First-principles data

Formula & Symmetry & Theory & Result \\
\hline
HfFe2SiC & Cmcm & r2SCAN meta-GGA & total DOS at the Fermi energy calculated with SOC 0.34 per eV per atom; cohesive energy per atom with spin-orbit coupling (SOC) 5.90 eV per atom \\
Sr4NiSn8 & Pmm2 & r2SCAN meta-GGA & total DOS at the Fermi energy calculated with SOC 0.53 per eV per atom \\
MnCoSn4 & I4/m & r2SCAN meta-GGA & total DOS at the Fermi energy calculated with SOC 0.23 per eV per atom \\
IrPdZnGa & P4mm & r2SCAN meta-GGA & total DOS at the Fermi energy calculated with SOC 0.23 per eV per atom \\
Ba2PtIn3 & Cm & r2SCAN meta-GGA & total DOS at the Fermi energy calculated with SOC 0.32 per eV per atom \\
TiWCo6 & Cmmm & r2SCAN meta-GGA & total DOS at the Fermi energy calculated with SOC 0.51 per eV per atom; cohesive energy per atom with spin-orbit coupling (SOC) 5.01 eV per atom \\
CrAu5 & Cm & r2SCAN meta-GGA & total DOS at the Fermi energy calculated with SOC 0.34 per eV per atom \\
Pd15PtIn4 & P4/mmm & r2SCAN meta-GGA & total DOS at the Fermi energy calculated with SOC 0.89 per eV per atom \\
Nb5Mo4Ir & P4/mmm & r2SCAN meta-GGA & total DOS at the Fermi energy calculated with SOC 0.54 per eV per atom \\
SrMnTa2N4 & Cmcm & r2SCAN meta-GGA & total DOS at the Fermi energy calculated with SOC 0.06 per eV per atom \\
CuInTe2 (copper indium telluride) & R3m & r²SCAN+rVV10 & total DOS at the Fermi energy calculated with SOC 0.08 per eV per atom \\
LaMg4Ir & Pmma & r2SCAN meta-GGA & total DOS at the Fermi energy calculated with SOC 0.51 per eV per atom; cohesive energy per atom with spin-orbit coupling (SOC) 3.18 eV per atom \\
Sc4MgCu2Au & R-3m & r2SCAN meta-GGA & total DOS at the Fermi energy calculated with SOC 0.82 per eV per atom \\
HoHg3 & P63/mmc & r2SCAN meta-GGA & total DOS at the Fermi energy calculated with SOC 0.48 per eV per atom \\
MgAu5Al & P4/mmm & r2SCAN meta-GGA & total DOS at the Fermi energy calculated with SOC 0.35 per eV per atom \\
Ti3NiPt2Ga2Al & Amm2 & r2SCAN meta-GGA & total DOS at the Fermi energy calculated with SOC 0.24 per eV per atom \\
ZrTi2Au & Ama2 & r2SCAN meta-GGA & total DOS at the Fermi energy calculated with SOC 0.70 per eV per atom \\
Ag2Au6Ga & Immm & r2SCAN meta-GGA & total DOS at the Fermi energy calculated with SOC 0.25 per eV per atom \\
Hf2ZrAl2 & P4/mbm & r2SCAN meta-GGA & total DOS at the Fermi energy calculated with SOC 0.93 per eV per atom; cohesive energy per atom with spin-orbit coupling (SOC) 5.34 eV per atom \\
La3AlSn2 & Pnma & r2SCAN meta-GGA & total DOS at the Fermi energy calculated with SOC 0.53 per eV per atom \\
CaAu6In & Amm2 & r2SCAN meta-GGA & total DOS at the Fermi energy calculated with SOC 0.34 per eV per atom \\
Ba3Ce2UP6 & C2/m & r²SCAN+rVV10 & total DOS at the Fermi energy calculated with SOC 0.90 per eV per atom \\
Cr2Pt9In & P4/mmm & r2SCAN meta-GGA & total DOS at the Fermi energy calculated with SOC 0.91 per eV per atom \\
LiAcPd2Ge & I-4m2 & r2SCAN meta-GGA & total DOS at the Fermi energy calculated with SOC 0.55 per eV per atom \\